First-principles data

Crystal  Space group  Case  Method  Remark  Result  observed
Y2Sc2InN5  C2/m, #12  -  r2SCAN+SOC  doubtful: it includes the strain energy of another functional's geometry  ΔE_f -1.61 eV per atom  -
TiFe  -  (110)-oriented film, ca. 12 Å thick, outermost iron exchanged for chromium  DFT-LDA  -  density of states N(E) averaged over approximately E_F ± 0.2 eV 0.873 states/eV per atom  -
HfTi3O8  Pm  N substituting for O (site 5 of 8), 1 in 16  DFT (PBE)  -  total spin magnetic moment of the cell 1 μ_B; maximum local spin moment 0.785 μ_B  -
TaNbCN  R3m  P substituting for C, 1 in 7  DFT-LDA  -  density of states N(E) averaged over approximately E_F ± 0.4 eV 0.383 states/eV per atom  -
In2AlP3  Cc  (010) surface, 3.5 Å film  r2SCAN+D3(BJ)  -  electron affinity 3.18 eV  -
Se  Pbam, #55  (110) surface, 7.2 Å thick layer  r2SCAN+D4  doubtful: it includes the strain energy of another functional's geometry  surface energy σ 0.11 J/m^2  Se (P3121): mean surface energy 0.291 J/m² (sessile drop)
Ce2NiSi3  P-6m2  (11-20) surface, 6.0 Å film  DFT (r2SCAN)  -  electron work function 3.68 eV  -
ZrTi4N5  Immm, #71  (001) surface, 22.9 Å thick layer  DFT (PBE)  -  surface energy σ 2.56 J/m^2  -